- Cs2LiCuF6 (P-3m1): HSE06 calculated band gap 4.22 eV
- monoclinic CrK2Se4Zn2 (#12): HSE06 calculated band gap 3.04 eV
- rhombohedral K4O8Pu3Sc (#166): HSE06 calculated band gap 1.89 eV
- LiTl2MgCl5 (Cmc21): r²SCAN+rVV10 calculated band gap 3.13 eV
- monoclinic Ca2InPSb (#11): r²SCAN+rVV10 calculated band gap 0.00 eV
- K2AsBr5 (I4mm): HSE06 calculated band gap 3.34 eV
- Ca3TaO6 (C2/m): r2SCAN calculated band gap 0.00 eV
- orthorhombic BaCaGe (#62): HSE06 calculated band gap 0.67 eV